Cs2LiSbCl6 (Fm-3m), interstitial H by the study of a defect (r2SCAN+rVV10, against HSE06's band edges) => E_f(H_i⁺, EF = E_VBM) 0.04 eV, mid-gap defect formation energy in the most favourable chemical-potential limit 1.91 eV
Mg2Li3SbTe2 (P6_3mc), interstitial H atom (H_i) by the study of a defect (r2SCAN, against HSE06's band edges) => E_f(H_i⁺, EF = E_VBM) 0.84 eV, mid-gap defect formation energy in the most favourable chemical-potential limit 1.77 eV